Compound & Case & Theory & Shortest centre–ligand Ru–O bond distance [angstrom] & max. central atom-ligand distance d(Ru-O) [angstrom] & Smallest O–Ru–O bond angle [°] & Maximum bond angle θ(O-Ru-O) [°] \\
\hline
gaseous RuO4⁺ & doublet, cation of: ruthenium tetroxide & ωB97X-D3(BJ) & 1.628 & 1.733 & 99 & 112 \\